Simulation summary

We ran r²SCAN on N trapped at a vacancy of Cu in CuAl2 (space group I4/mcm) (N next to 4 Al) (remark: not checked against measurements) and found that its E_b of interstitial N to the vacancy (no ZPE, E_b > 0 for attraction) is 0.25 eV and its binding energy E_b between the vacancy and the N interstitial (zero-point vibrations included, positive if binding is favourable) is 0.25 eV.
We ran r2SCAN+rVV10 on (10-10)-oriented β-Si3N4 with HCl adsorbed on its bare surface to an areal density of 4.5 nm⁻² (1.32 nm² surface cell) (remark: a rebuilt layer, which a real surface needn't reach; from a provisional projection) and found that its initial-state average ICOHP of the back bonds to Si left unbroken, for surface N that gains 1 added H neighbors is -10.63 eV and its bond-averaged ICOHP for intact back bonds from surface N with 1 added H to neighboring Si, after modification is -8.44 eV.
When the reaction Rh(acac)3* → Rh(CH3C(O)CHC(CH2)O)(acac)2* + H* on Rh(111) precovered with 5.1 O per nm² (1.57 nm² cell, acac: acetylacetonate) is calculated with optB88-vdW//rev-vdW-DF2 (remark: the same calculation in rev-vdW-DF2 missed its lab check on clean surfaces' barriers; any barrier to entering the layer is left out), the E_TS − E(gas-phase reactant) is -1.27 eV.
When the third intermediate in the aqueous cleavage of the Si-N bond of SiF3-N(SiH3)2 (a cluster model of silicon nitride) by H2F3⁻ (3 further explicit waters, etchant at 1 mol/L, associative path; at this point: adduct) is calculated with B3LYP-D4/C-PCM, the silicon–nitrogen separation along the bond to the leaving group is 1.999 Å.
When one impact of a neutral 4 eV Xe atom on clean (111)-oriented platinum surface (incident angle 45° (0° = normal), undeflected path 1.34 Å from one Pt and 1.03 Å from a second, both in the top layer, sample at 0 K, depths referenced to the topmost host atom, negative outward) is calculated with r2SCAN molecular dynamics (remark: one trajectory, not a mean), the projectile depth in the 166.1 fs snapshot is -1.91 Å, the projectile depth in the 172.1 fs snapshot is -1.90 Å, the projectile depth in the 250.1 fs snapshot is -2.49 Å, the projectile depth in the 286.1 fs snapshot is -2.91 Å, the projectile depth in the 322.1 fs snapshot is -3.35 Å and the projectile depth in the 394.1 fs snapshot is -4.21 Å.
When gaseous W(C2Me2)(CO)4⁺ (doublet, cation of: (2-butyne)tetracarbonyltungsten) is calculated with ωB97X-D3(BJ), the shortest W–C bond length (central atom to ligand) is 2.058 Å, the longest W–C distance from the central atom to a ligand is 2.090 Å, the smallest angle between two W–C bonds at the same W atom is 87 deg, the largest angle subtended at W by two C atoms is 169 deg, the smallest C-W-C2Me2 angle is 95 degrees and the largest C-W-C2Me2 angle is 124 degrees.
We ran ωB97M-V//ωB97X-D3(BJ) on the gas-phase dissociation SnEtCl2⁻ → SnCl2⁻ + C2H5 (remark: not checked against measurements) and found that its fragmentation energy at 0 K is 2.34 eV.
We ran rev-vdW-DF2 on the reaction cyclo[CCHCHCHCH]* → cyclo[CCCHCHCH]* + H* on Si-terminated ZrSi2(021) (axes c < a < b) (remark: this method missed its lab check) and found that its transition-state energy relative to the adsorbed reactant is 0.83 eV.
We ran r²SCAN on interstitial F in amorphous In-Zn oxide (In:Zn = 2:1) (at a site where it rests at charge -1 as a fluoride ion, with F bonded to Zn at 1.98 Å, Zn at 1.98 Å, In at 2.46 Å, Fermi level at the conduction band minimum, against ½F2) (remark: a learned potential made the glass; not checked against measurements; one site in one model) and found that its charged-state formation energy (q = -1) is -2.73 eV.
When a Zn atom (bonded to 4 O; 3.19 Å from the defect) at interstitial H (charge -1; as H on metal; nearest metals Zn at 1.8 Å, In at 2.0 Å, In at 2.1 Å, Zn at 3.2 Å and In at 3.3 Å) in non-crystalline In–Ga–Zn oxide with [In]:[Ga]:[Zn] = 10:1:1 is calculated with LAK on r2SCAN geometries (remark: such values missed their lab check; a learned potential made the glass; usually not the lowest form at this charge), the ⁶⁷Zn quadrupolar coupling constant C_Q is -6.7 MHz.
When an O atom (bonded to 1 In and 2 Ga; 2.45 Å from the defect) at interstitial H (charge -1; as H on metal; nearest metals Ga at 1.6 Å, In at 2.2 Å, Ga at 3.0 Å, Zn at 3.0 Å and Ga at 3.3 Å) in amorphous In-Ga-Zn oxide (In:Ga:Zn = 2:3:1) is calculated with HSE06 on r2SCAN geometries (remark: such values missed their lab check; a learned potential made the glass; usually not the lowest form at this charge; includes a lasting rearrangement of the glass), the ¹⁷O quadrupole coupling constant (C_Q) is 4.98 MHz.
We ran PBEsol at r2SCAN's lattice on a pair made of a carbon antisite on the silicon site and a nitrogen substitutional on carbon in 4H-carborundum (space group P6_3mc, no. 186) (4H polytype, charge +1, Cs symmetry, local vibrational mode: the 2nd highest of 3) (remark: may lie within the host's longitudinal optical band) and found that its harmonic frequency ω is 1010 cm^-1.